[PET-OMat-S (machine-learned potential)] rhombohedral ordered Ga0.8Al0.2P (#160), (11-20)-oriented surface, slab thickness = 3.8 Å: surface energy = 0.6 J/m²